PBEsol+D3(BJ) gives orthorhombic AgTl3Rb2O2S (Pmm2) (remark: doubtful: it includes the strain energy of another functional's geometry) an energy of mixing from Rb5AgO2S and Tl5AgO2S in the P4/mmm structure of 4.485 meV/atom.